First-principles data

HSE06 run on α-quartz SiO2, Se_O center, charge +1, spin 1/2, about C1 symmetry, nucleus: Si with 3 O at 1.58 to 1.59 Å and 1 Se at 2.28 Å, 2.28 Å from the atom with the most spin, mean of 2 alike finished: net spin on the atom (in its Voronoi cell) = -0.001 electrons, net s spin on the atom (in its PAW sphere) = -0.003 electrons, net p spin on the atom (in its PAW sphere) = -0.006 electrons